Task: estimate the MS0 result for CdMg2S2Se (0 1 0) (space group Cmc2_1) (3.6 Å thick film).
Answer: E_vac − E_CBM 2.78 eV